Crystal; Space group; Theory; Result
GeVSe3; P21/m; HSE06 hybrid DFT; calculated band gap 0.00 eV
GaCoTa; P-6m2; r2SCAN meta-GGA; "unscreened Drude ħω_p 4.55 eV; smallest principal value of unscreened ħω_p 3.68 eV; lowest plasmon energy ħω_pl 19.55 eV; solar absorptance of an opaque sample 46 %; visible transmittance T_vis at a film thickness of 10 nm 19 %; width of the energy range where the principal components of Re ε differ in sign 0.00 eV"
Pd4Ba3As4; Pmmm; r2SCAN meta-GGA; "optical absorption per unit volume of a small spherical particle in water between 400 and 700 nm 17 μm²/μm³; optical absorption per unit volume of a small spherical particle in water between 700 and 1350 nm 9.6 μm²/μm³"
InAsSe3; C2/m; r2SCAN+rVV10; "bulk/shear modulus ratio 2.92; vl 2.46 km s⁻¹; shear sound velocity 1.20 km s⁻¹; mean sound velocity vm 1.34 km s⁻¹; T_Debye 130 K; lower limit of lattice thermal conductivity 0.28 W m⁻¹ K⁻¹"